First-principles data

rVV10 run on ZnSeSC2O6F6 [R3] finished: electron effective mass m* = 1.12 m0
MS2 run on Ga₂BP₃ [P3m1] finished: electron effective mass m* = 0.37 m0
PET-OMat-S (machine-learned potential) run on Co-Pd compound CoPd₅ [P6̄2m], biaxially strained by +2.25% in the (101̄0) plane (remark: without LO-TO splitting) finished: highest Γ-point phonon frequency = 194 cm-1
r²SCAN run on Sn₂Sc₂Se₅ (tin scandium selenide) [P3̄m1] (remark: doubtful: the gap is so narrow that the bands may be crossed or inverted) finished: calculated energy band gap = 0.1 eV
HISS run on Sr2Mn2OS2F2 [I4/mmm] finished: total magnetic moment per atom = 0.0 μ_B/atom
MS0 run on ordered Ta₀.₅Nb₀.₅ [Fd3̄m] finished: formation enthalpy = 0.0 eV atom⁻¹
HSE06 run on CaAlSnH (calcium aluminum tin hydride) [P3m1] finished: formation enthalpy = -0.4 eV atom⁻¹
PBEsol run on TeO₃ [R3̄c], biaxially strained by -3% in the (112̄0) plane finished: minimum optical phonon frequency ω_min at the Γ point (imaginary modes negative) = 196.4 cm-1, mean clamped-ion dielectric constant = 5.162, directionally averaged long-wavelength refractive index = 2.272